Computed values

| formula | space group | case | method | mean nearest-neighbour distance [Å] | height difference between the highest and lowest nuclei in the film [Å] | minimum interatomic distance [Å] |
|---|---|---|---|---|---|---|
| YbPdPb | P-62m, no. 189 | (10-10) face, slab thickness = 13.5 Å | r²SCAN | 2.884 | 11.90 | 2.813 |
| Ba2LaAu | P4mm, no. 99 | (110) face, slab thickness = 11.1 Å | r²SCAN | 3.407 | 9.429 | 2.964 |